Computed values

compound  symmetry  system  method  remark  result
Al2O3 on In0.5Ga0.5As(001) with As termination  -  O atom (bonded to 3 Al at 1.79 to 1.85 Å; 4.1 Å into the amorphous Al2O3 from the interface) in a stack  HSE06 ΔSCF  atoms' shifts narrowly missed their lab check; one small model of the interface; the alloy is an ordered stand-in  core-level shift (CLS) of O 1s from its mean binding energy at interior sites of the amorphous Al2O3 0.21 eV
low-density amorphous structure of InGaZnO4 at 5.53 grams per cubic centimetre  -  O atom (neighbours Ga at 1.89 Å (which has 4 O), Zn at 1.95 Å (4 O), In at 2.18 Å (5 O), Zn at 2.21 Å (4 O); 2.48 Å from the defect) at an O vacancy holding one H (charge +1; as H on metal; the missing O was bonded to 1 Ga and 2 Zn; nearest metals Zn at 2.1 Å, Ga at 2.2 Å, Zn at 2.5 Å, Zn at 3.3 Å and Ga at 3.8 Å)  LAK ΔSCF on r2SCAN geometries  not checked against measurements; a learned potential made the glass; includes a lasting rearrangement of the glass; without the cell's charged background, about 0.2 eV higher per unit of positive charge  ΔEB(O 1s) with respect to the pristine-film O average 0.64 eV
monoclinic HfO2  P2_1/c, #14  V_O–Al_Hf center, charge +1, on the O site with 3 Hf at 2.04 to 2.14 Å, atom: O with 1 Al at 1.91 Å and 2 Hf at 2.04 to 2.07 Å, 1.9 Å from the defect  r2SCAN ΔSCF  such values missed their lab check  O 1s binding energy shift with respect to the corresponding site in the pristine bulk 0.34 eV; O 1s binding energy minus its site-averaged value in the defect-free lattice 0.10 eV; initial-state contribution to the O 1s core-level shift relative to the same site in the perfect crystal 0.24 eV; final-state contribution to the O 1s core-level shift relative to the same site in the perfect crystal 0.10 eV
amorphous ternary oxide containing indium and gallium in a mole ratio of 3 to 1  -  O atom (of a hydroxyl; neighbours In at 2.14 Å (which has 5 O), In at 2.21 Å (5 O), In at 2.54 Å (6 O); H at 1.002 Å; 1.0 Å from the defect) at interstitial H (charge -1; as a hydroxyl; nearest metals In at 2.4 Å, In at 2.5 Å, In at 2.6 Å, Ga at 2.9 Å and In at 2.9 Å)  HSE06 ΔSCF on r2SCAN geometries  a learned potential made the glass; it may ionize in a larger cell; metals trap two of the electrons, and in HSE06 such forms are almost never as stable as charge +1; without the cell's charged background, about 0.2 eV higher per unit of positive charge  ΔEB(O 1s) with respect to the pristine-film O average 0.78 eV
Ti3AlC(001)/monoclinic HfO2(001)/Ti3AlC(001)  -  added O atom (bonded to 1 Al at 1.83 Å and 4 Ti at 2.03 to 2.06 Å; 4.1 Å into the electrode from the electrode's outer plane) at interstitial O (4.1 Å into the electrode from the electrode's outer plane) in a stack  LAK ΔSCF on r2SCAN geometries  atoms' shifts narrowly missed their lab check; one small model of the interface; the stack's own moments are left out; the shift's zero is unsure by a few tenths of an eV; includes this model's interface dipole  O 1s CLS vs. the average BE 3–5.5 Å from the metal in defect-free m-HfO2(001) -0.23 eV
silanol-terminated SiO2 (α-cristobalite, (101) face) with 4.9 single ≡Si–OH sites per nm²  -  O atom (in C6H15HfO3; bonded to C and Hf; one of 2 alike) of the adsorbed product of the step O-Hf(OiPr)3* + H2O → O-Hf(OH)(OiPr)2* + iPrOH (earlier: Hf(OiPr)4 monomer binds at O-H and loses OiPr as iPrOH), adsorbed at an areal density of 0.61/nm²  HSE06 ΔSCF on r2SCAN+rVV10 geometries  not checked against measurements; the product may have lower forms  core-level O 1s binding-energy shift (relative to O bonded to C and Hf in gaseous Hf(OiPr)4) 0.43 eV
Rh(111) (clean surface)  -  O atom (in C4MoO4; bonded to C and Mo) of reacted Mo(CO)6 (split into C4MoO4 (on Rh) and 2 × CO (on Rh)), adsorbed at an areal density of 1.01/nm²  r2SCAN ΔSCF on r2SCAN+rVV10 geometries  not checked against measurements; other products may be lower  core-level shift (CLS) of O 1s, after addition of the surface's pre-adsorption work function, with respect to O bound to C in the free hexacarbonylmolybdenum(0) molecule -3.83 eV; initial-state part of the O 1s shift (relative to O bonded to C in gaseous hexacarbonylmolybdenum, after adding the adsorbate-free surface's work function) -0.95 eV; final-state (screening) part of the O 1s shift (relative to O bonded to C in gaseous hexacarbonylmolybdenum, after adding the adsorbate-free surface's work function) -2.88 eV
amorphous Ga-Zn oxide (Ga:Zn = 1:2)  -  O atom (neighbours Ga at 1.84 Å (which has 4 O), Zn at 1.87 Å (4 O), Zn at 1.99 Å (4 O); 2.63 Å from the defect) at an O vacancy (charge +2; the missing O was bonded to 1 Ga and 2 Zn; nearest metals Zn at 2.1 Å, Ga at 2.5 Å, Zn at 2.5 Å, Ga at 2.6 Å and Ga at 3.7 Å)  LAK ΔSCF on r2SCAN geometries  not checked against measurements; a learned potential made the glass; without the cell's charged background, about 0.2 eV higher per unit of positive charge  ΔEB(O 1s) with respect to the pristine-film O average 0.28 eV
amorphous ternary oxide containing indium and gallium in a mole ratio of 2 to 1  -  O atom (neighbours Ga at 1.92 Å (which has 4 O), Ga at 2.02 Å (4 O), In at 2.32 Å (6 O), In at 2.41 Å (7 O); 2.63 Å from the defect) at an O vacancy holding one H (charge +1; as H on metal; the missing O was bonded to 1 In and 2 Ga; nearest metals Ga at 2.1 Å, Ga at 2.5 Å, In at 3.1 Å, Ga at 3.2 Å and Ga at 3.6 Å)  LAK ΔSCF on r2SCAN geometries  not checked against measurements; a learned potential made the glass; without the cell's charged background, about 0.2 eV higher per unit of positive charge  ΔEB(O 1s) with respect to the pristine-film O average 0.16 eV
amorphous 4:2:3 indium-gallium-zinc oxide  -  O atom (neighbours Ga at 1.82 Å (which has 4 O), In at 2.06 Å (5 O), Zn at 2.11 Å (5 O)), quenched sample no. 6, free of defects  LAK ΔSCF on r2SCAN geometries  not checked against measurements; a learned potential made the glass  ΔEB(O 1s) with respect to the pristine-film O average -0.42 eV
Al0.25Ga0.75N capped with SiO2 on its polar surfaces  -  O atom (bonded to 1 Si at 1.67 Å, 1 Al at 1.95 Å and 1 Ga at 2.20 Å; 0.8 Å into the amorphous SiO2 from the interface at the metal face (0001) of Al0.25Ga0.75N) in a stack  r2SCAN ΔSCF on HSE06 geometries  atoms' shifts narrowly missed their lab check; one small model of the interface  core-level shift (CLS) of O 1s from its mean binding energy at interior sites of the amorphous SiO2 -0.26 eV
amorphous 2:1:1 indium-gallium-zinc oxide  -  O atom (neighbours Ga at 1.86 Å (which has 5 O), Zn at 1.87 Å (4 O), In at 2.05 Å (5 O); 2.51 Å from the defect) at an O vacancy (charge +2; the missing O was bonded to 2 In and 2 Zn; nearest metals Zn at 2.2 Å, Zn at 2.4 Å, In at 2.5 Å, In at 2.7 Å and Ga at 2.9 Å)  r2SCAN ΔSCF  not checked against measurements; a learned potential made the glass; includes a lasting rearrangement of the glass; without the cell's charged background, about 0.2 eV higher per unit of positive charge  ΔEB(O 1s) with respect to the pristine-film O average 0.11 eV